Simulation summary

RbIF6 in R-3 by r2SCAN => formation energy -2.06 eV/atom
triclinic LuK3BrCl5 in P1 by r2SCAN => formation energy -2.37 eV/atom
hexagonal AgTlS in P-6m2 by PBEsol => formation energy -0.19 eV/atom [measured: AgTlS (phase not stated): formation enthalpy -73.3 kJ/mol (298 K, EMF)]
tetragonal ordered GaP0.4As0.6 in I-4m2 by r2SCAN+D3(BJ) => formation energy -0.47 eV/atom
tetragonal CaGeO2S in P4mm by MACE-MPA-0 (machine-learned potential) => formation energy -1.91 eV/atom
trigonal TaZrSe2Te2 in P3m1 by SCAN+rVV10 => formation energy -0.86 eV/atom
thenardite-type Cd2SiO4 by r2SCAN+D3(BJ)-ATM => formation energy -2.09 eV/atom
Mg2Hg2ZnS5 in R3m by PET-OMat-S (machine-learned potential) => formation energy -0.76 eV/atom